Computed values

Q: What does HSE06-D3(BJ)//r2SCAN+rVV10 give for the etch step (*Ge)3GeCl + Cl2(g) → (*Ge)2GeCl2 + *GeCl (Cl2 breaking the Ge-Ge back bond) on H-covered Ge(111) with one adatom bound to each topmost Ge (simulation cell of 1.25 nm²) (remark: its k-points omit Γ, so the gap may be too wide)?
A: The calculated initial thin-slab band gap including surface states is 1.82 eV, the E_HOMO (slab, before reaction, vs. vacuum) is -5.17 eV and the lowest unoccupied level of the slab relative to the vacuum level before reaction is -3.35 eV.

Task: estimate the r2SCAN on r2SCAN+rVV10 geometries result for a surface O atom (bonded to 2 H and 2 La; donating an H bond to F, donating an H bond to O; 0.2 Å above the adsorbate-free surface's top heavy atom) beside the adsorbed product of the step O-H* + WF6 → O-WF5* + HF on hydroxylated (0001) slab of hexagonal La2O3 (OH coverage: 10.0 nm⁻²) (areal coverage of 0.83 per square nanometer) (remark: one of several forms of this termination; the surface is metastable, as it has a lower form; the product may have lower forms; a little less sure, as it converged slowly).
Answer: final-state partial charge on O from Bader analysis, including the charge of the core hole -0.85 e

Task: estimate the PBEsol on rescaled r2SCAN geometries result for a self-supporting film (orientation (110), thickness 1.18 nm) of hafnium disilicide in Cmcm, no. 63 (atomic layers: 20, termination: Si on both faces, as-cut spacing to next Si layer: 0.38 Å) (remark: this method missed its lab check on elements' work functions).
Answer: electron work function 4.90 eV

Task: estimate the LAK on r2SCAN geometries result for an O atom (bonded to 4 Zn; 3.29 Å from the defect) at an O vacancy (charge 0; the missing O was bonded to 1 In and 3 Zn; nearest metals In at 2.1 Å, Zn at 2.2 Å, Zn at 2.5 Å, Zn at 2.7 Å and Zn at 3.1 Å) in amorphous oxide of In and Zn in the atomic ratio 1:5 (remark: such values missed their lab check; a learned potential made the glass; it may ionize in a larger cell).
Answer: oxygen-17 quadrupolar coupling C_Q 2.40 MHz

Q: What does r2SCAN ΔSCF give for a La–Si defect pair (La_Al–Si_Al) in α-alumina (charge -1, atom: Al with 6 O at 2.00 to 2.04 Å and 1 Si at 2.30 Å, 2.3 Å from the defect) (remark: such values missed their lab check, which had only other elements)?
A: The Al 2p core-level shift relative to the perfect crystal is -0.94 eV, the Al 2p BE shift due to initial-state effects, relative to the perfect lattice is -0.54 eV and the final-state relaxation contribution to the Al 2p BE shift from the perfect-lattice value is -0.40 eV.

Task: estimate the ωB97X-D3(BJ) result for the homogeneous gas-phase protolytic reaction between Sc(NH2)2Cl and NH3 producing Sc(NH2)3 and HCl.
Answer: ΔrS(298 K, 1 bar) -8.2 J/(mol K) and ZPE contribution to the enthalpy of reaction -12.7 kJ/mol

Task: estimate the r2SCAN+rVV10 result for the band of the skeletal bend at N bonded to two C and two Mo (mixed with the Mo-N stretch of N bonded to two C and two Mo; the lower in wavenumber of 2 such; one mode per cell) at the reacting site after the step NMe2* → MeN=CH2* + H* (earlier: NMe2 is adsorbed alone) on bare Mo(110) (1.1 nm² cell) (remark: the product may have lower forms).
Answer: relative contribution of the named vibration to the band 31 %

Q: What does LAK ΔSCF on r2SCAN geometries give for a Zn atom (neighbours O at 1.94 and 1.99 Å; H at 1.59 and 1.74 Å; nearest metal Zn at 2.83 Å; 1.59 Å from the defect) at an O vacancy holding two H (charge 0; as two H on metals; the missing O was bonded to 4 Zn; nearest metals Zn at 1.7 Å, Zn at 2.0 Å, Zn at 2.5 Å, Zn at 3.1 Å and Zn at 3.4 Å) in amorphous oxide of In and Zn in the atomic ratio 1:3 (remark: not checked against measurements; a learned potential made the glass; includes a lasting rearrangement of the glass)?
A: The Zn 2p binding energy relative to the average for zinc in the defect-free film is 0.11 eV.

Q: What does GGA-PBEsol give for the band of the Si-O stretch of OH bonded to Si (mixed with the bend of OH bonded to Si; motion of the slab's own bonds; the higher in wavenumber of 2 such; 4 modes per cell) at the reacting site after the step O-H* + Si(nPr)(OMe)3 → O-Si(nPr)(OMe)2* + MeOH on hydroxylated α-cristobalite SiO2(101) (single silanols, 4.9 OH/nm²) (in-plane cell area of 1.6 nm²) (remark: the product may have lower forms)?
A: The mean length of the bonds involved in the stretch is 1.627 Å.

Task: estimate the r2SCAN meta-GGA result for Br diffusing interstitially in rhodium silicide in Pnma, no. 62 (equilibrium configuration Br replacing Si (host Si ejected), highest transition state on the [010] path, 2 Rh and 3 Si nearest neighbours, Si sublattice displaced off ideal sites) (remark: rough, from a coarse k-mesh).
Answer: V_rel 29.7 Å3

Q: What does B3LYP-D4/C-PCM with no outer waters give for the monoanion [Ag(C2H2N3)2]⁻ in water solution (linear, singlet, ligand bound by 2 ring N; ligand, in any protonation state: 1,2,4-triazole)?
A: The Ag–N_ring bond distance is 2.080 Å.

Q: What does DD-PBE0 on HSE06 geometries give for a substitutional Zn impurity at the Ge site (Zn_Ge) in rutile germanium dioxide (charge -1, spin 1/2, about D2h symmetry, nucleus: Ge with 6 O at 1.87 to 1.92 Å, 3.42 Å from the atom with the most spin, mean of 4 alike)?
A: The nuclear quadrupole coupling constant CQ of ⁷³Ge is 13.5 MHz and the net unpaired spin inside the atomic Voronoi polyhedron is -0.001 electrons.

Q: What does PBEsol ΔSCF on r2SCAN+rVV10 geometries give for a surface O atom (bonded to 2 Hf, and to Si of the adsorbate; 0.3 Å above the adsorbate-free surface's top heavy atom) beside reacted Si2Cl6 (split into Cl4Si2 (on O) and 2 × Cl (on Hf)) on clean (001)-oriented monoclinic HfO2 surface (areal coverage of 0.95 per square nanometer) (remark: its lab check passed, but had no case like this; the surface is metastable, as it has a lower form; other products may be lower)?
A: The O 1s BE (vs. E_vac of the adsorbate-free surface, one-point calibration to experiment) is 536.76 eV and the XPS chemical shift of O 1s from the substrate component is 0.58 eV.

Q: What does HSE06 hybrid DFT give for an O vacancy near the interface of Si4O5N2 on Si(001) (0.6 Å into the Si from interface 2) (remark: one site in one model; shallow levels aren't counted; a nearby site is lower; a lower state of another sort isn't counted)?
A: The defect charge stable across the Si bandgap is 0.00 e.

Task: estimate the RPBE on rescaled r2SCAN geometries result for boron trapped by the zirconium vacancy in zirconium disilicide in Cmcm, no. 63 (B coordination: 3 Si + 1 Zr, off-lattice host Si) (remark: not checked against measurements).
Answer: Eb of interstitial B to the vacancy (no ZPE, Eb > 0 for attraction) 1.48 eV and B–vacancy binding energy (relative to interstitial B, positive for attraction, with r2SCAN ZPE correction) 1.47 eV

Task: estimate the r2SCAN-D4//ωB97X-D3(BJ) result for the vapor-phase ligand metathesis of Mo(CH2CHCH2)4 with Al(CH3)3 giving Mo(CH2CHCH2)3(CH3) and Al(CH2CHCH2)(CH3)2 (remark: not checked against measurements; part of the path wasn't followed, so the barrier may be higher).
Answer: enthalpy of the singlet transition state relative to the separated reactants at 298 K 63.2 kJ/mol